First-principles data

[r2SCAN] triclinic YAl₆Si₁₈O₂N₃₀ (#1): average QTAIM atomic volume of Y = 12.6 Å³, average QTAIM atomic volume of Al = 3.6 Å³, average QTAIM atomic volume of Si = 3.2 Å³, average QTAIM atomic volume of O = 13.6 Å³, average QTAIM atomic volume of N = 16.4 Å³
[r2SCAN] CaSc2Zn9 (R-3m): average QTAIM atomic volume of Ca = 13.9 Å³, average QTAIM atomic volume of Sc = 12.6 Å³, average QTAIM atomic volume of Zn = 18.0 Å³
[r2SCAN] cubic Ni₂CuGa (#225): average QTAIM atomic volume of Ni = 11.5 Å³, average QTAIM atomic volume of Cu = 10.8 Å³, average QTAIM atomic volume of Ga = 11.5 Å³
[r2SCAN+U] monoclinic SrNi₂(AsO₄)₂·2H₂O (#12): average QTAIM atomic volume of Sr = 17.3 Å³, average QTAIM atomic volume of Ni = 8.8 Å³, average QTAIM atomic volume of H = 1.5 Å³, average QTAIM atomic volume of As = 7.6 Å³, average QTAIM atomic volume of O = 13.9 Å³
[r2SCAN] Co2Ga5 (P63/mmc): average QTAIM atomic volume of Co = 13.1 Å³, average QTAIM atomic volume of Ga = 14.0 Å³
[r2SCAN] BaPd5Bi2 (Immm): average QTAIM atomic volume of Ba = 25.9 Å³, average QTAIM atomic volume of Pd = 20.2 Å³, average QTAIM atomic volume of Bi = 24.5 Å³
[r2SCAN] La4Ir2Sb (Cmcm): average QTAIM atomic volume of La = 25.3 Å³, average QTAIM atomic volume of Ir = 33.9 Å³, average QTAIM atomic volume of Sb = 44.9 Å³
[r2SCAN+U] CuMnO3F (C2/m): average QTAIM atomic volume of Cu = 7.7 Å³, average QTAIM atomic volume of Mn = 6.8 Å³, average QTAIM atomic volume of O = 10.8 Å³, average QTAIM atomic volume of F = 10.3 Å³